First-principles data

HISS run on F_O in amorphous In-Ga-Zn-O (In:Ga:Zn = 4:2:3), O site, original bond lengths 1.83 Å (Ga), 2.03 Å (Zn), 2.18 Å (In) (remark: a learned potential made the glass; not checked against measurements; one site in one model) finished: transition level below conduction band (+1/-1) = -0.88 eV
r2SCAN on r2SCAN+rVV10 geometries run on OH-terminated α-cristobalite SiO2(101) bearing 4.9 single Si–OH groups per square nanometer, Hf atom (in C6H16HfN2; bonded to 2 N, and to 2 O of the surface) of the adsorbed product of the step O-H* + O-Hf(NEtMe)3* → (O)2Hf(NEtMe)2* + HNEtMe (earlier: Hf(NEtMe)4 binds at O-H and loses NEtMe as HNEtMe), surface concentration Γ = 0.61 nm⁻² (remark: the product may have lower forms) finished: Bader charge of Hf (ground state) = 2.46 e, Bader charge of Hf (with the core hole, counting its charge) = 2.53 e, adsorbate's gain of Bader electrons with the core hole (which overstates the charge transfer) = 0.37
r2SCAN run on amorphous mixed oxide of indium, gallium and zinc in the atomic proportions 1:1:4, Zn atom (neighbours O at 1.92, 1.96 and 1.98 Å; H at 1.74 Å; nearest metal Zn at 2.80 Å; 1.74 Å from the defect) at an O vacancy holding one H (charge +1; as H on metal; the missing O was bonded to 4 Zn; nearest metals Zn at 2.0 Å, Zn at 2.0 Å, Zn at 2.0 Å, Zn at 3.0 Å and Zn at 3.4 Å) (remark: such values missed their lab check; a learned potential made the glass) finished: quadrupole coupling C_Q of ⁶⁷Zn = -12.7 MHz, field-gradient asymmetry η = 0.32
LDA run on Zn-W codoped zincblende AlN with 6.25% and 2.08% of the cations replaced, respectively, zero stress, one Al44Zn3WN48 special quasirandom structure (SQS) (remark: not checked against measurements) finished: lattice constant a = 4.362 Å